formula	symmetry	method	result
CuGaGe2As4	I-4	r2SCAN	magnetic moment per atom 0.00 μB/atom
B4MnZr	Pbam, no. 55	r2SCAN	formation energy from the elements -0.70 eV atom⁻¹
Ru2SiSr	P21/m, no. 11	r2SCAN	formation energy from the elements -0.42 eV atom⁻¹
S8VW	P1, no. 1	r2SCAN+D4	incompressibility 25 GPa
(011)-oriented phosphorus oxynitride surface	I212121, no. 24	r2SCAN	specific surface energy 1.26 J m⁻²
SrTiNb2N5	Cmcm	r2SCAN	formation energy from the elements -1.37 eV atom⁻¹
Ba5Fe7KO16	I-4, no. 82	r2SCAN+U	formation energy from the elements -2.22 eV atom⁻¹
CuMg2O3	Immm, no. 71	r2SCAN+U	crystal density 4.74 g cm⁻³; energy relative to competing phases 66 meV/atom